DFT results

Q: What does HISS give for the iron interstitial (Fe_i) in the vicinity of the Si(001)–SiO$_{2}$ interface (structural model 2) (1.5 Å into the Si from interface 1, bonded to 4 O at charge +2, bonded to 6 Si at charge -2) (remark: one site in one model; one charge is only metastable; includes a wider rearrangement of the stack; the defect moves or rebonds away from this site)?
A: The transition level above valence band of Si (0/-1) is 2.19 eV.